First-principles data

HISS gives a neutral interstitial C atom (C(i)) in CuPd (space group R-3m, #166) (periodic cell with 32 atoms) a density of states within about 0.4 eV of the Fermi energy of 0.261 states/eV per atom.
PBEsol gives a neutral interstitial H atom (H(i)) in B2NiRu2 (space group P4/mbm, #127) (periodic cell with 40 atoms) a density of states within about 0.4 eV of the Fermi energy of 0.623 states/eV per atom.
r2SCAN gives a substitutional Si impurity at the Al site (Si(Al)) (site 1 of 3) in Al5Cu (space group P4/mmm, #123) (1/20 substitution) a density of states within about 0.4 eV of the Fermi energy of 0.340 states/eV per atom.
LDA gives Ca3CuIn3Si2 (space group P31m, #157) a density of states within about 0.4 eV of the Fermi energy of 0.286 states/eV per atom.
PBEsol gives LaRu2YZn (space group Cm, #8) a density of states within about 0.4 eV of the Fermi energy of 0.796 states/eV per atom.
LDA predicts that a neutral Nb-on-Hf antisite defect (Nb(Hf)) (site 1 of 3) in C7Hf3NbTa3 (space group P1, #1) (periodic cell with 28 atoms) has a density of states within about 0.4 eV of the Fermi energy of 0.293 states/eV per atom.
PBEsol gives the neutral C vacancy (V(C)) (site 5 of 5) in C5CrHfTi3 (space group R3m, #160) (periodic cell with 40 atoms) a density of states within about 0.4 eV of the Fermi energy of 0.332 states/eV per atom, a spin polarization P close to the Fermi level of 15.93 %, a total spin moment per cell of 1.59 μ_B and a largest single-site spin moment (m_max) of 1.245 μ_B.
r2SCAN predicts that Pt2YZn (space group P4/mmm, #123) has a density of states within about 0.4 eV of the Fermi energy of 0.226 states/eV per atom.
r2SCAN predicts that GeIn4La3 (space group I4/mcm, #140) (remark: doubtful: the cell's symmetry or starting geometry may have kept it from a lower structure) has a density of states within about 0.4 eV of the Fermi energy of 0.613 states/eV per atom.
TM gives BiRuSc2 (space group P4/mmm, #123) a density of states within about 0.4 eV of the Fermi energy of 0.383 states/eV per atom.
WC gives Ga6PtSr (space group P4/mmm, #123) a density of states within about 0.4 eV of the Fermi energy of 0.289 states/eV per atom.
HSE06 gives As5In8N3 (space group I-4m2, #119) a density of states within about 0.4 eV of the Fermi energy of 0.133 states/eV per atom.
BEEF-vdW gives a substitutional Al impurity at the Si site (Al(Si)) (next to 9 Ir and 1 Ni) in Ir3NiSi2 (space group Pmc2_1, #26) (1/8 substitution) a density of states within about 0.4 eV of the Fermi energy of 0.617 states/eV per atom.
LDA predicts that a substitutional As impurity at the Si site (As(Si)) in Ca2Ir3Si (space group R-3m, #166) (1/4 substitution) has a density of states within about 0.4 eV of the Fermi energy of 0.627 states/eV per atom.
PBEsol gives a neutral P vacancy (site 6 of 7) in Ta3Nb2Mo2P7 (space group P3m1) (42-atom cell) a density of states within about 0.4 eV of the Fermi energy of 0.434 states/eV per atom.
r2SCAN gives the neutral Y self-interstitial (Y(i)) in OY3 (space group P6_322, #182) (periodic cell with 24 atoms) a density of states within about 0.4 eV of the Fermi energy of 0.897 states/eV per atom.